Computed values

HSE06 hybrid DFT gives the neutral point defect Ge_{Pd} in Ca3Ga3Ge2Pd in P31m, #157 (54-atom cell, from the pure elements) (remark: doubtful: it includes the strain energy of another functional's geometry) a formation energy of 1.10 eV. r2SCAN+SOC predicts that MoNb2Si2 in P4/mbm, #127 has an average DOS within approximately ±0.4 eV of the Fermi level of 0.582 states/eV per atom. r2SCAN meta-GGA gives AgGaV2 in P21/m, #11 an average DOS within approximately ±0.4 eV of the Fermi level of 0.688 states/eV per atom, a Hill shear modulus of 56.79 GPa, a Young's modulus (Voigt–Reuss–Hill average) of 150.1 GPa, a Poisson's ratio (Hill) of 0.322, a longitudinal sound velocity vl (polycrystalline) of 5.240 km s⁻¹ and an isotropic aggregate VS of 2.687 km s⁻¹. HSE12s gives AlTi2 in P63/mmc, #194 a calculated band gap of 0.00 eV. BEEF-vdW gives LaLuCu2O6 in R32 (remark: doubtful: the cell and its end members may not have kept one structure) a ΔH_mix relative to LaCuO3 (R-3c) and LuCuO3 (R-3c) of 12.63 meV/atom. N12 predicts that CuRu5W2 in Amm2, #38 has an average DOS within approximately ±0.4 eV of the Fermi level of 0.802 states/eV per atom. r2SCAN meta-GGA predicts that the (010) surface of In5N2AsSb2 in Cm (4.0 Å film) has an ionization energy of 5.27 eV. MS-B86bl predicts that a film, in (111) orientation, of In3Yb (about 8 Å thick) has a work function of 3.48 eV. r2SCAN meta-GGA predicts that a neutral Ru vacancy in Y2RuNi in Fm-3m (32-atom cell, from the pure elements) has a formation energy of 0.85 eV. HSE12 gives the (001) surface of Bi2HgSn2 in P-1, #2 (11.5 Å film) a calculated band gap of 0.00 eV. DFT (PBEsol) gives the point defect Si_{Al} in AlCoRuTa in F-43m, #216 (1 in 8) an average DOS within approximately ±0.4 eV of the Fermi level of 0.609 states/eV per atom, a spin polarisation near the Fermi level of 35.91 %, a total spin moment per cell of 8.623 μ_B and a largest atomic spin magnetic moment of 0.905 μ_B. PET-OMAD-S (machine-learned potential) gives the point defect P_{Si} (site 2 of 4) in Ge3Si2Sn2 in Cm, #8 (1 in 12) a ΔE_sub of -0.07 eV.